First-principles data

amorphous InGaZnO4 with a low mass density of 5.53 g cm⁻³, Zn atom (bonded to 3 O; to 4 O without the defect; 2.94 Å from the defect) at interstitial H (charge -1; as a hydroxyl; nearest metals Ga at 2.3 Å, Zn at 2.6 Å, In at 2.8 Å, In at 2.8 Å and Zn at 2.9 Å) by DFT-r2SCAN (remark: such values missed their lab check; a learned potential made the glass; it may ionize in a larger cell; metals trap two of the electrons, and in HSE06 such forms are almost never as stable as charge +1; includes a lasting rearrangement of the glass) => QCC C_Q for Zn-67 58.6 MHz, asymmetry parameter of the nuclear quadrupole interaction 0.18